Compound  Method  Carbon-hydrogen distance in the activated complex (bond being broken) [Å]  Transition-state imaginary-mode wavenumber with immobile slab atoms, sign dropped [1/cm]  Q_ads^TS (Bader, net) [e]  Zero-point energy contribution to the forward activation barrier [eV]
conversion of the ring species cyclo[CCHCHCHCH]* to cyclo[CCCHCHCH]* with release of H* onto Rh(100)  rev-vdW-DF2  1.64  757  -0.37  -0.13